Simulation summary

TiMoNi4Si9 in Cm, neutral Ni self-interstitial (Ni_i), 45-atom cell, from the pure elements by OFR2 (remark: doubtful: it includes the strain energy of another functional's geometry) → defect formation energy -0.66 eV
NbIr in Pmma by HSE06 → density of states within about 0.4 eV of the Fermi level 0.695 states/eV per atom
BaAu3Si in I4mm, Au-site Zn (ZnAu) (9-fold site), 1 in 15 by HISS → density of states within about 0.4 eV of the Fermi level 0.306 states/eV per atom
gamma-tellurium(IV) oxide, (1 0 0) slab, 8.6 Å film by r²SCAN → calculated band gap 3.01 eV [experiment: bulk TeO2 (amorphous): optical gap = 3.79 eV (UV optical absorption)]
KNaNbOF5 in P4/nmm, (100) surface, 6.0 Å film by r²SCAN → mean distance to the nearest neighbour 2.045 Å, distance between the film's outermost nuclei 5.668 Å, shortest distance between two atoms 1.741 Å
BeHgZn2S4 in R3m by vdW-DF2 → mean electron mass 0.16 electron masses
CrFe2Ni5 in I4/mmm by r²SCAN (remark: doubtful: it relaxed to a cell whose proportions differ from the given one's by over 8%) → volume 11.4 Å³ per atom
zinc metasilicate in Ibam, Zn-site Nb (NbZn), 25% Nb by r2SCAN0 (remark: doubtful: differences from other cells or methods may come from unequal k-meshes, smearings or other settings) → largest spin moment on one atom 1.446 μB
Sr2CuO2Br in R-3m, (11-20) slab, 8.0 Å film by HSEsol → ionization potential 4.45 eV
CuAl8 in I4/mmm by PBEsol → lowest optical phonon at the zone centre (negative if imaginary) 85.90 cm⁻¹
Ti5GaSi2 in I4/mcm, neutral missing Ti atom (VTi) (14-fold site), 32-atom cell, from the pure elements by r²SCAN → defect formation energy 2.91 eV
HgP2 in P43212, P-site Sb (SbP) (next to 2 P), 1 in 32 by r2SCAN+SOC (remark: doubtful: it includes the strain energy of another functional's geometry) → substitution energy 0.64 eV
Ba2Bi2Se5 in P-3m1, As substituting for Se (next to 3 Bi), 1 in 20 by v2-sregTM → net spin moment of the cell 0.987 μB, largest spin moment on one atom 0.271 μB
CoAg2Cu in Cm by BEEF-vdW → density of states within about 0.4 eV of the Fermi level 0.692 states/eV per atom, spin polarisation near the Fermi level -60.02 %, largest spin moment on one atom 1.760 μB
ordered MoS1.25Se0.5Te0.25, neutral missing Mo atom (VMo) (next to 5 S and 1 Te) in a sheet, 36-atom cell by HISS → largest spin moment on one atom 0.331 μB
β-zirconium monosilicide in Cmcm, (1 0 0) slab, 5.6 Å film by BLYP → density of states within about 0.2 eV of the Fermi level 0.784 states/eV per atom
Al5BN3As3 in P3m1 by PBEsol → density of states within about 0.4 eV of the Fermi level 0.146 states/eV per atom
PtSeTe in P21/m, (0 1 0) slab, 9.8 Å film by HSE12 (remark: doubtful: it includes the strain energy of another functional's geometry) → surface energy 0.93 J/m²
vanadium aluminium carbide MAX phase in P63/mmc by PBEsol+DMFT → largest lasting moment of a d shell in the paramagnet 0.138 μB, largest instantaneous moment of a d shell 1.790 μB
MgScS2 in R-3m, (11-20) slab, 9.0 Å film by HSE06 (remark: doubtful: it includes the strain energy of another functional's geometry) → surface energy 0.97 J/m²
RuSbAs in P21/c, (0 1 0) slab, 12.8 Å film by LDA (remark: doubtful: it includes the strain energy of another functional's geometry) → surface energy 1.56 J/m²
Sc3Ag2Ga4 in C2/m by PBEsol → lowest optical phonon at the zone centre (negative if imaginary) 45.18 cm⁻¹
ordered Cd0.75Hg0.25S0.5Se0.25Te0.25 in Amm2 by r2SCAN+D3(BJ) (remark: doubtful: it includes the strain energy of another functional's geometry) → energy of formation -0.56 eV per atom
Ta2CS2, sheet by LDA → work function 5.60 eV
Ta3V3SiGe2 in P-62m by PBEsol → energy of formation -0.47 eV per atom
YAl6 in P4/nbm by PBEsol → density of states within about 0.4 eV of the Fermi level 0.295 states/eV per atom
RbLiWO4 in I-4 by r2SCAN+D3(BJ) → mean electron mass 0.71 electron masses
CrGe2F6 in P-1, nanosheet, 2 layers by HISS → electron affinity 1.57 eV
ZrAgZn2 in Fm-3m, Zn-site Al (AlZn), 1 in 16 by TM → density of states within about 0.4 eV of the Fermi level 0.433 states/eV per atom
Ga3AlN2As2 in Cm, neutral Al interstitial, 32-atom cell by HSE06 → density of states within about 0.4 eV of the Fermi level 0.091 states/eV per atom
niobium(V) iodide in P21/c, I-site S (SI) (site 2 of 5), 1 in 20 by r2SCAN+D3(BJ)+SOC (remark: doubtful: it includes the strain energy of another functional's geometry) → substitution energy 0.81 eV
Sc5Co in C2/m, (1 0 0) slab, 15.2 Å film by r2SCAN+rVV10 → surface energy 1.30 J/m²